| compound | space group | case | functional | remark | result |
|---|---|---|---|---|---|
| monoclinic AlLiP$_{2}$S$_{6}$ | C2/c | 2D sheet, 2 layers | r²SCAN+D3(BJ) | - | electron affinity 3.48 eV |
| rhombohedral Pb$_{2}$BaC$_{2}$O$_{6}$F$_{2}$ | R$\bar{3}$m | 2D sheet, 2 layers | BEEF-vdW | - | ionization energy 5.47 eV |
| ScGeTaO6 | P42nm | (100) surface, 7.0 Å film | HSEsol | - | electron affinity 4.37 eV |
| monoclinic Zn$_{4}$HgSe$_{2}$S$_{2}$Te | Pm | - | optB88-vdW | doubtful: it includes the strain energy of another functional's geometry | formation energy -0.65 eV per atom |
| rhombohedral AuMgBa$_{2}$ | R3m | - | r²SCAN | - | lattice constant a 4.786 Å; lattice constant c 26.01 Å; density 4.787 g/cm³; mean distance to the nearest neighbour 3.168 Å; shortest distance between two atoms 2.763 Å |
| monoclinic Al$_{2}$In$_{5}$Sb$_{7}$ | Cm | Sn on the In site (site 1 of 5), 1 in 15 | GGA-PBEsol | - | calculated gap between filled and empty levels 0.000 eV |
| 6H-FeBaO$_{3}$ | P6$_{3}$/mmc | Ag on the Fe site (site 1 of 2), 1 in 6 | r²SCAN | - | density of states within about 0.4 eV of the Fermi level 0.083 states/eV per atom; spin polarisation near the Fermi level -34.84 %; net spin moment of the cell 17 μB; largest spin moment on one atom 3.852 μB |
| monoclinic Zn$_{2}$Si$_{2}$PAs$_{3}$ | C2 | Te on the P site, 1 in 4 | r²SCAN | - | substitution energy 1.80 eV |